crystal & case & method & remark & result \\
\hline
bare Ru(0001) surface & band of the umbrella of CH3 bonded to Si (one mode per cell) at the reacting site before the step SiMe3* → SiMe2* + Me* (earlier: SiMe3(NMe2) dissociates at its bond to NMe2), 1.0 nm² per periodic cell & r2SCAN+rVV10 & such values missed their lab check in r2SCAN+rVV10 & harmonic wavenumber 1234 cm-1; harmonic wavenumber with D in place of H 966 cm-1 \\
gaseous Fe(CO)4(NCMe) & name: (acetonitrile)tetracarbonyliron & G0W0@ωB97X-D3(BJ)//ωB97X-D3(BJ) & not checked against measurements & binding energy of occupied level 13 (counted from the highest, with levels of like energy grouped) 25.8 eV; binding energy of occupied level 14 (counted from the highest, with levels of like energy grouped) 30.0 eV; binding energy of occupied level 15 (counted from the highest, with levels of like energy grouped) 34.0 eV \\